WHfSe4 (Cm)
functional: optB88-vdW
remark: without LO-TO splitting
highest optical phonon frequency at Γ: 246 1/cm